DFT results

| Formula | System | Functional | Remark | Most stable defect charge state with the Fermi energy at the top of the silicon valence band [e] | Thermodynamically stable charge state for EF at the Si CBM [e] |
|---|---|---|---|---|---|
| SiO₂ on Si(001) | Si dangling bond (backed by three Si, a model of the Pb1 centre) with added S near the interface, 0.7 Å into the Si from interface 2 | DFT (r2SCAN) | one site in one model; shallow levels aren't counted; a lower structure may be missing; the passivant also bonds to other atoms | 1 | -1 |